Computed values

crystal	system	theory	remark	adsorbate binding energy Eb (more negative = stronger binding) [eV]
H2S adsorbed on α-cristobalite SiO2(101) with 4.9 NH2 per nm²	coverage 0.61 per nm², intact	RPBE-D3//r²SCAN+rVV10	not checked against measurements; the surface is metastable, as it has a lower form	-0.46